PBEsol gives ordered In₀.₈Ga₀.₂P₀.₄As₀.₆ (R3m, no. 160) ((112̄0) plane strained biaxially by +1%, remaining dimensions unchanged) a mean nearest-neighbour (NN) spacing of 2.558 angstrom, a d_min(P–first shell) of 2.512 angstrom and a d_max from P to its first coordination shell of 2.575 angstrom. PBE gives Ta₂Se₅ (I4/mmm, no. 139) (fixed Ta₂S₅ cell) a mean nearest-neighbour (NN) spacing of 2.336 angstrom and a mean distance between the selenium site and the 2 closest atoms of 2.350 angstrom. PBEsol gives SnPbSi14 (P-42m) (on the lattice of SnGeSi14) a mean nearest-neighbour (NN) spacing of 2.367 angstrom and a mean distance between the lead site and the 4 closest atoms of 2.542 angstrom. r2SCAN gives In₃AlSc₂N₆ (C2/m, no. 12) ([100]–[010] shear strain: +2.25%) a mean nearest-neighbour (NN) spacing of 2.179 angstrom, a d_min(Sc–first shell) of 2.212 angstrom and a d_max from Sc to its first coordination shell of 2.272 angstrom.